Simulation summary

corundum-type Mg4Ta2O9, -2.4% biaxial strain in the (11-20) plane | DFT (r2SCAN) | theoretical band gap: 4.6 eV
ordered Mg0.5Zn0.5O (R-3m) | rSCAN (remark: doubtful: it includes the strain energy of another functional's geometry) | energy relative to the P-6m2 structure: -10.10 meV/atom
Sr2FeNbO6 (P4/mmm), on the lattice of Ba2FeNbO6 | r2SCAN+rVV10 | magnetic moment: 0.5 μB per atom
B2 CoAl | DFT (PBE) | mean Fermi velocity: 3.081 10⁵ m/s | shear modulus (Hill average): 109.7 GPa | Young's modulus (Hill average): 273.5 GPa | elastic constant C12: 129.6 GPa | elastic constant C44: 141.0 GPa | transverse speed of sound in a polycrystal: 4.222 km/s; vs experimental value: Young's modulus = 300 GPa